Computed values

HfF3 adsorbed on Hf/N-terminated HfN(100) was studied in rev-vdW-DF2, where its shortest interfacial Hf–N bond, adsorbate Hf to surface N equals 2.21 Å, its nearest-neighbor distance from adsorbate Hf to surface Hf equals 3.25 Å, its shortest interfacial F–Hf bond, adsorbate F to surface Hf equals 2.16 Å and its longest hafnium-fluorine bond length in the adsorbate equals 2.07 Å.

Within r²SCAN-D4/SMD//B3LYP-D4, Si-O bond breaking by H2O in the water-solvated SiF₃-OSiH₃ cluster model of SiO₂ (4 additional explicit water molecules, pure water, associative pathway, not the lowest one found) (remark: this method missed its lab check) is found to have a Δ‡G at 25 °C (greatest increase from the reactants or any preceding local minimum) of 30.3 kJ mol⁻¹.

Ag on Ga's site in ZnInGaO4 in R3m (ordered model, neutral, 1e20 defects/cm³, 300 K, relaxation-time approximation) was studied in HSE06 (partly with r²SCAN force constants) + T-matrix and Boltzmann transport (remark: the same calculation in r2SCAN missed its lab check; the real, disordered material conducts heat much less well), where its vibrational frequency below which modes carry 50% of the phonon heat flux equals 1.4 THz and its mean free path below which phonons carry 50% of the heat equals 240 nm.

Within LAK on r²SCAN geometries, an O atom (neighbours Ga at 1.80 Å (which has 4 O), Zn at 1.91 Å (4 O), Ga at 1.97 Å (4 O); 2.47 Å from the defect) at interstitial H (charge -1; as H on metal; nearest metals Ga at 1.6 Å, Zn at 2.1 Å, In at 2.8 Å, Zn at 3.0 Å and Zn at 3.2 Å) in amorphous In-Ga-Zn oxide (In:Ga:Zn = 1:2:1) (remark: such values missed their lab check; a learned potential made the glass; usually not the lowest form at this charge) is found to have an oxygen-17 quadrupolar coupling C_Q of 4.85 MHz and an EFG tensor asymmetry of 0.46.

Within rev-vdW-DF2, the band of the Hf-O stretch of OH bonded to Hf and La (one mode per cell) at the reacting site after the step O-HfCl3* + H2O → O-HfCl2(OH)* + HCl (earlier: HfCl4 binds at O-H and loses Cl as HCl) on hydroxylated (0001) face of La₂O₃ in the hexagonal phase with an areal density of 10.0 OH per nm² (cell area 1.2 nm²) (remark: one of several forms of this termination; the product may have lower forms) is found to have a mean bond distance of the stretching bonds of 2.064 Å.

An O atom (neighbours Ga at 1.84 Å (which has 3 O), Ga at 1.86 Å (4 O), Zn at 1.87 Å (4 O); 2.96 Å from the defect) at an O vacancy (charge 0; the missing O was bonded to 3 Ga; nearest metals Ga at 1.5 Å, Ga at 1.6 Å, Ga at 2.2 Å, Ga at 3.4 Å and Ga at 3.7 Å) in a-GaZnO (Ga:Zn = 5:1) was studied in r²SCAN with half a core hole (remark: such values missed their lab check; a learned potential made the glass), where its E_onset(with defect) − E_onset(without defect) for the same atom's O K-edge absorption equals -0.34 eV and its O K-edge absorption centroid shift relative to the same atom without the defect equals -0.20 eV.

gaseous CoI(CO)2 (name: dicarbonyliodocobalt) was studied in G0W0@ωB97X-D3(BJ)//ωB97X-D3(BJ) (remark: not checked against measurements), where its ionization energy of occupied level 7, counted from the highest, degenerate levels grouped equals 9.7 eV, its ionization energy of occupied level 8, counted from the highest, degenerate levels grouped equals 10.3 eV, its ionization energy of occupied level 9, counted from the highest, degenerate levels grouped equals 10.7 eV, its ionization energy of occupied level 10, counted from the highest, degenerate levels grouped equals 10.9 eV, its ionization energy of occupied level 11, counted from the highest, degenerate levels grouped equals 11.2 eV and its ionization energy of occupied level 12, counted from the highest, degenerate levels grouped equals 11.5 eV.

Solute Mg atoms in hexagonal molybdenum monocarbide in P6̄m2 (rich limits from the elemental reference phases or the onset of spontaneous vacancy formation, neglecting secondary compound phases) was studied in r2SCAN (remark: not checked against measurements), where its activation energy for interstitial diffusion at equilibrium under Mo-rich conditions, referenced to the most stable site equals 6.19 eV and its activation energy for interstitial diffusion at equilibrium under C-rich conditions, referenced to the most stable site equals 6.62 eV.